amorphous In-Ga-Zn oxide (In:Ga:Zn = 2:1:3), Zn atom (bonded to 4 O at 1.87 to 2.04 Å) (the lower in coupling of 2 such), defect-free, quenched sample 7 by r²SCAN with semicore states (remark: such values missed their lab check; a learned potential made the glass) => ⁶⁷Zn quadrupolar coupling constant C_Q -27.9 MHz
Si(100)-(2×1) slab with one NH$_{2}$ at the same end of every dimer in a row and one H at the opposite end, Si atom (in ClH2Si; bonded to 2 H and Cl, and to N of the surface) of the adsorbed product of the step N-H* + SiH2Cl2 → N-SiH2Cl* + HCl, surface coverage 0.85 nm⁻² by PBEsol ΔSCF on r²SCAN+rVV10 geometries (remark: its lab check passed, but had no case like this; the product may have lower forms) => E$_{B}$(Si 2p3/2) (adsorbate-free surface E$_{vac}$ = 0, calibrated to one experimental line) 105.83 eV, Si 2p3/2 relative binding energy (substrate line set to zero) 2.44 eV
bare Ru(10$\bar{1}$0) following fluorine adsorption, 4.4 × 10¹⁴ cm⁻² F added, removal of one surface atom as Ru(g), periodic surface cell, 0.92 nm² in area by rev-vdW-DF2//r²SCAN+rVV10 (remark: not checked against measurements; an upper bound; its electronic state is in doubt; r2SCAN+rVV10's magnetism here may be an artefact) => lowest removal energy found among the sites, with any ligands supplied by the surface 8.13 eV
diamond(111):H at one monolayer, one H bonded to each outermost C atom, etch step (*C)2CH2 → the surface without it + CH2(g) (CH2 leaving; once the site has reacted with 1 H2), simulation box with 0.88 nm² in-plane area by r²SCAN+rVV10 => C-C distance at the transition state (a bond that the reaction breaks, shorter of two) 2.51 Å, C-C distance at the transition state (a bond that the reaction breaks, longer of two) 2.86 Å, TS imag. freq. (lower limit) 208 cm-1
orthorhombic tritantalum pentanitride, calcium dopant on a tantalum site (Ca$_{Ta}$), substitutional on Wyckoff letter c (multiplicity 4), nitrogen coordination number 6, mean neighbour distance 2.08 Å by r2SCAN meta-GGA (remark: a lower state may be missing) => N$_{unpaired}$ (q = +1) 0.0, N$_{unpaired}$ (q = 0) 1, N$_{unpaired}$ (q = -3) 0.0
unmodified RuAl (110) surface, ordered monolayer of the phosphonic acid C12H11O3P (R-PO(OH)2 → RPO3H* + ½ H2, R = biphenyl-4-yl), coverage 3.19 molecules nm⁻², 2 per surface cell by optB88-vdW on rev-vdW-DF2 geometries (remark: this kind of calculation missed its lab check; r2SCAN+rVV10's magnetism here may be an artefact; such changes were mostly too negative; noisy by about 0.05 eV) => ΔΦ -1.65 eV
aqueous Si–Ge oxidation reaction between H$_{2}$O$_{2}$ and the SiH$_{2}$(GeH$_{3}$)–GeH$_{3}$ molecular cluster model of SiGe, oxidation in a single concerted step, etchant 1 M, no additional explicit water by PBE0-D3(BJ)/SMD//B3LYP-D4 (remark: this method missed its lab check) => ΔG$_{RC}$ relative to isolated reactants (T = 25 °C) 23.7 kJ/mol, free energy of activation (ΔG‡) measured from the separate reactants for rupture of the Si-Ge and O-O bonds to give new Si-O and Ge-O bonds at 25 °C 168.2 kJ/mol, Gibbs free energy change from the separated reactants to the product complex at 25 °C -389.5 kJ/mol
α-Al2O3 (space group R-3c), Hf on Al's site next to a vacancy of Al, charge +1, spin 3/2, about C1 symmetry by PBEsol on HSE06 geometries (remark: the ground state is unsure) => net unpaired spin on all aluminum atoms combined -0.02 electrons, net unpaired spin on all hafnium atoms combined 0.00 electrons, net unpaired spin on all oxygen atoms combined 3.02 electrons
F-doped 2H-MoSe$_{2}$ (P63/mmc) with 1% of Se sites substituted (3.2×10²⁰ cm⁻³), bulk layered crystal, periodic neutral dopants, undoped r2SCAN+rVV10 lattice, site symmetry m, no SOC by r²SCAN on r²SCAN+rVV10 geometries (remark: not checked against measurements; another form is close in energy, and other methods may prefer it) => ΔE$_{V}$ on doping (host-core aligned) -0.002 eV, fraction of spectral weight preserved at the valence band edge 99 %, F contribution to the valence band maximum 0.1 %, VBM spin splitting (minority − majority) 0.008 eV, change in CBM energy due to doping, with the host atom cores as reference 0.001 eV, conduction-band-edge spectral weight after doping 92 %
extra Sb atom in amorphous sp²-bonded BN, ensemble mean over amorphous models, lowest-energy site in each by r²SCAN+rVV10 on r²SCAN geometries (remark: not checked against measurements; the glass is a bond-switching model; the guest binds to a flaw of the glass in some cells) => trap level E$_{t}$ − E$_{v}$ (+1/+2) 0.39 eV, trap level E$_{t}$ − E$_{v}$ (0/+1) 0.45 eV
O vacancy in the near-interface region of SiO$_{2}$ on strained Si$_{0.75}$Ge$_{0.25}$(110) (matched to Si), at a depth of 5.1 Å in amorphous SiO$_{2}$ from interface 1, 2-fold coordinated by Si by TASK (remark: one site in one model; the carrier is trapped on other atoms nearby; its rebonding leaves an atom further out short of a bond; the defect moves or rebonds away from this site; not converged with the cell's size; the same calculation in HSE06 missed its lab check) => U_eff = E(q+1) + E(q−1) − 2E(q) at q = +1 -1.29 eV
amorphous In2O3, hydroxyl's H at an O vacancy holding two H (charge +2) by r2SCAN meta-GGA (remark: such values missed their lab check, which had only other elements; a learned potential made the glass) => absolute ²H quadrupole coupling constant C_Q, averaged over 7 sites 0.259 MHz, min abs(C_Q) for ²H over 7 sites 0.221 MHz, magnitude of the ²H NQCC C_Q, highest of 7 sites 0.288 MHz, SD (1σ) of abs(C_Q) for ²H over 7 sites 0.025 MHz
a-In-Ga-O (cation ratio In:Ga = 2:1), O atom (bonded to 2 In and 1 Ga; 2.90 Å from the defect) at an O vacancy holding one H (charge +1; as H on metal; the missing O was bonded to 2 In and 1 Ga; nearest metals Ga at 1.9 Å, In at 2.1 Å, In at 2.7 Å, In at 3.3 Å and In at 3.5 Å) by r2SCAN meta-GGA (remark: not checked against measurements; a learned potential made the glass; without the cell's charged background, about 0.2 eV higher per unit of positive charge; with the core hole its sign may differ) => ΔE$_{B}$(O 1s, initial state) with respect to the pristine-film O average 0.16 eV, initial-state oxygen 1s core-electron binding energy minus that of the same atom without the defect 0.19 eV
MgF2(110), reaction Mg(CH3COO)2* → Mg vacancy + Mg(CH3COO)2(g) at a top Mg atom (originally bonded to 5 F), 1.58 nm² cell by HSE06-D3(BJ)//r²SCAN+rVV10 (remark: not checked against measurements; a state may be metastable) => etch product desorption energy 5.36 eV
the gas-phase ligand exchange MoOF4 + SiCl4 → MoOClF3 + SiCl3F by transition-state theory with Eckart tunneling on CCSD(T)//ωB97X-D3(BJ) (remark: not checked against measurements; part of the path wasn't followed, so the barrier may be higher; its basis overbinds saddles with such heavy atoms, so the barrier is probably too low) => decadic logarithm of the reaction rate constant in cm³ per molecule per second at 100 °C in the high-pressure limit -25.0, decadic logarithm of the reaction rate constant in cm³ per molecule per second at 200 °C in the high-pressure limit -22.8, decadic logarithm of the reaction rate constant in cm³ per molecule per second at 300 °C in the high-pressure limit -21.4, decadic logarithm of the reaction rate constant in cm³ per molecule per second at 400 °C in the high-pressure limit -20.4
amorphous Si$_{3}$N$_{4}$ surface terminated with 4.3 NH$_{2}$ and 4.3 NH per nm², etch step (*N)3Si(NH2) + HF(g) + HF(g) → (*N)3SiF + HF(g) + NH3(g) (HF replacing NH2, with a second HF as the proton's relay), at the silicon atom originally bound to nitrogen at 1.72, 1.75, 1.77 and 1.77 Å, with the 1.72 Å bond being cleaved, 1.16 nm² slab model by r²SCAN+rVV10 (remark: not checked against measurements; a proton is already shared or passed in the adsorbed state; one patch of a glass that a learned potential made; one site of one small amorphous model; the surface is metastable, as it has a lower form) => co-adsorption energy of the two reactant molecules (negative if bound) -1.93 eV
polar orthorhombic (Pca21) Hf0.5Zr0.5O2 with C on 3.12% of the anion sites and compensating vacancies on 3.12% of the O sites, stress-free, one quasi-random Hf16Zr16C2O60 cell by HSE06 hybrid DFT (remark: not checked against measurements) => average high-frequency dielectric constant ε$_{∞}$ 4.77
H at V_O in a-InGaSnZnO (In:Ga:Sn:Zn = 2:1:1:2 at.), site-averaged by HISS + transition-state theory with r²SCAN prefactors (remark: a learned potential made the glass; not checked against measurements; in r2SCAN it would probably ionise first at some sites) => base-10 logarithm of the transition-state-theory rate (per second) for metal-bound H to hydroxyl conversion over the lowest barrier, q = +1, 100 °C -6.1, base-10 logarithm of the transition-state-theory rate (per second) for metal-bound H to hydroxyl conversion over the lowest barrier, q = +1, 250 °C -0.7, base-10 logarithm of the transition-state-theory rate (per second) for metal-bound H to hydroxyl conversion over the lowest barrier, q = +1, 400 °C 2.4
cubic yttrium sesquioxide (space group Ia$\bar{3}$, #206), copper dopant on an yttrium site (Cu$_{Y}$), charge +2, spin 1, on the Y site with 6 O at a mean 2.28 Å, about C1 symmetry, nucleus: O with 1 Cu at 1.89 Å and 3 Y at 2.35 to 2.77 Å, 3.0 Å from the atom with the most spin by PBEsol on HSE06 geometries (remark: a lower, rearranged state exists) => ¹⁷O A$_{iso}$ -2.45 MHz, anisotropic ¹⁷O hyperfine coupling constant b (A∥ = a + 2b) -6.46 MHz, C$_{Q}$(¹⁷O) -7.25 MHz, spin-up minus spin-down electron count in the atom's Voronoi cell 0.090 electrons
transition state in the aqueous cleavage of the Si-O bond of Si(CH2Cl)(CH3)2-OSiH3 (a cluster model of a silylated oxide or low-k film) by HF with H3O⁺, 3 further explicit waters, etchant at 1 mol/L, its parts already together, direct path with no adduct; at this point: Si-F forms, Si-O breaks and 3 H transfers by B3LYP-D4/C-PCM => Si–O distance to the leaving group 1.843 angstrom, imaginary-mode frequency ν$_{i}$ (magnitude) 394 cm-1, internuclear distance of the nascent Si–F bond 2.017 angstrom, angle between the incoming and leaving groups at the reaction center 175 deg
pristine anatase TiO$_{2}$(101), ordered monolayer of the phosphonic acid C11H26NO3P (R-PO(OH)2 → RPO3H* + H*, R = 11-aminoundecyl, H* on a surface anion), coverage 5.17 molecules nm⁻², 2 per surface cell by BEEF-vdW on rev-vdW-DF2 geometries (remark: this kind of calculation missed its lab check; such changes were mostly too negative; protons moved, so the layer isn't quite the equation's product) => work function shift ΔΦ on coating (vacuum-level step, excluding band bending) -1.76 eV
AlN (P63mc) with S on 6.25% of the N sites (3.0×10²¹ cm⁻³), periodic array of neutral dopants, at the undoped r2SCAN lattice, no spin-orbit coupling by HSE06 on r²SCAN geometries (remark: not checked against measurements; one dopant per cell can't show mixed charge states) => number of itinerant carriers in the host bands per dopant 0.00
H-decorated N_Si near the interface of SiO$_{2}$ on Si(001), interface model 3, at a depth of 0.8 Å in amorphous SiO$_{2}$ from interface 1 by HSE06 hybrid DFT (remark: one site in one model; the passivant doesn't stay bonded at the defect; its rebonding leaves an atom further out short of a bond; its depth differs with its charge) => M$_{tot}$ (spin) for charge state -2 0.00 Bohr magnetons
the reaction CH3CCHC(CH3)O* → CH3C(O)CHCCH2* + H* on Al/Cu-terminated η2-CuAl(001) (axes b < c < a) by r²SCAN+rVV10//rev-vdW-DF2 (remark: the same calculation in rev-vdW-DF2 missed its lab check) => activation energy (E$_{a}$) relative to the adsorbed reactant state 0.75 eV